compound & space group & case & functional & result & measured \\
\hline
molybdenum diboride & P6_3/mmc, No. 194 & non-spin-polarized & r2SCAN & formation energy -0.34 eV/atom & MoB2 (phase not stated): formation enthalpy -23 kcal/mol (298 K) \\
LiNd & Pm-3m, No. 221 & - & r2SCAN & volume 28.4 Å³/atom & - \\
Rb2HfO2F2 & I4/mmm, No. 139 & - & HSE06 & magnetic moment 0.00 μB/atom & - \\
Mn3FeB4 & Imm2, No. 44 & - & PBE & volume 8.2 Å³/atom & - \\